Calculated properties

We ran LDA on Na2NbO6Sb (space group R3) and found that its transverse sound velocity v_t of the polycrystalline aggregate is 2.957 km/s and its θ_D from the mean sound velocity is 421.8 K.
We ran r2SCAN on Zn on the Ni site (ZnNi) in C15 LaNi2 (1 in 16) (remark: doubtful) and found that its substitutional energy is 0.18 eV.
We ran r2SCAN+rVV10 on the (010) surface of BaAg2SnSe4 (space group I222) (11.6 Å film) and found that its electron affinity χ is 4.25 eV.
When Ir2O8RuW (space group Pmmm) is calculated with PBE, the average DOS within approximately ±0.4 eV of the Fermi level is 0.475 states/eV per atom.
We ran PBE on MoTaW (010) (space group Fmm2) (11.3 Å film) and found that its work function φ is 4.71 eV.
We ran PBE+D3(BJ) on PtS4Ti (space group P-3m1) and found that its unit cell dimension a is 3.477 angstrom and its lattice parameter c is 10.43 angstrom.
When ordered Cs0.75K0.25Cl (space group Pm-3m) is calculated with HSE06 (remark: doubtful: it includes the strain energy of another functional's geometry), the excess enthalpy over a mechanical mixture of Fm-3m KCl and Fm-3m CsCl is 26.41 meV/atom.
We ran PBE on PdSi2Ti (100) (space group Pmn2_1) (7.8 Å film) and found that its avg. NN distance r_NN is 2.503 angstrom, its film thickness measured between the outermost atomic centers is 6.151 angstrom and its closest atom–atom distance is 2.395 angstrom.
When ordered In0.5Ga0.5As (11-20) (space group P3m1) (8.3 Å film) is calculated with PBEsol, the surface energy per unit area is 0.48 J/m2.
We ran PBE on a neutral Ti-on-Ta antisite defect (TiTa) in N2TaTi (space group P-3m1) (36-atom cell, from the pure elements) and found that its formation energy E_f is -1.09 eV.
We ran LDA on As5In6PbSr3 (space group P31m) (close pair) and found that its maximum local spin moment is 0.000 μ_B.
We ran PBE+D3(BJ) on a neutral W-site vacancy (VW) (site 1 of 2) in Mo2S5Se3W2 (space group P3m1) (36-atom cell) (remark: doubtful: the moment doesn't fit the electron count, so bands are partly filled on this k-mesh) and found that its calculated HOMO-LUMO energy gap ΔE_HL is 0.000 eV.
When AlAsBN (010) (space group Cm) (5.3 Å film) is calculated with r2SCAN, the electron affinity χ is 3.73 eV.
We ran SevenNet-0 (machine-learned potential) on HfO6Sr2Ti (100) (space group I4/m) (11.2 Å film) and found that its surface energy per unit area is 1.01 J/m2.
We ran PBE on Br12CaCs4PbSn2 (space group I4/mmm) and found that its density is 4.001 g cm⁻³, its avg. NN distance r_NN is 3.170 angstrom, its unit cell dimension a is 8.336 angstrom, its lattice parameter c is 23.59 angstrom, its average distance from Pb to its 6 nearest neighbors is 3.005 angstrom and its average distance from Ca to its 6 nearest neighbors is 2.889 angstrom.
We ran PBEsol on the (001) surface of HfTi2V2N5 (space group Immm) (7.5 Å film) and found that its average DOS within approximately ±0.2 eV of the Fermi level is 0.664 states/eV per atom.
We ran HSEsol on chalcopyrite silver indium selenide and found that its calculated bandgap energy is 0.82 eV. Experimentally, it has a band gap of 1.24 eV (chalcopyrite).
When C2SiW (space group P6_3mc) is calculated with PBE (remark: without LO-TO splitting), the highest-frequency Γ mode without LO–TO splitting is 761 cm-1.
When AsGa2In3P4 (space group Imm2) is calculated with PBEsol, the orientationally averaged effective hole mass (harmonic average) is 0.119 m_0, the isotropic shear modulus μ (Hill approximation) is 37.01 GPa, the isotropic Young's modulus in the Voigt–Reuss–Hill (VRH) scheme is 94.41 GPa, the VRH Poisson's ratio is 0.276 and the theoretical Vickers hardness (H_v, empirical model) is 5.588 GPa.
When ordered Sn0.5Ge0.5O2 (010) (space group Cmmm) (13.3 Å film) is calculated with HSE06@PBE, the calculated bandgap energy is 2.25 eV.
When high-temperature barium germanate (001) (6.4 Å film) is calculated with PBE0@PBE (remark: doubtful: the k-mesh, or the interpolation on it, may be too coarse), the calculated bandgap energy is 5.91 eV.
We ran WC on N on the O site (NO) in bismuth oxysulfide (Bi2O2S) (space group I4/mmm) (1 in 10) and found that its calculated largest spacing between adjacent energy levels near the Fermi level is 0.801 eV and its calculated HOMO-LUMO energy gap ΔE_HL is 0.000 eV.
When CoCuMoNi (space group I-4m2) is calculated with PBE, the average DOS within approximately ±0.2 eV of the Fermi level is 0.820 states/eV per atom and the avg. Fermi velocity v_F is 2.720 10⁵ m/s.
When ε-InSe (space group P-6m2) is calculated with PBE+D3(BJ), the electron band mass is 0.07 m_0. When InSe (phase not stated) is measured, the electron mass is 0.143 m_e.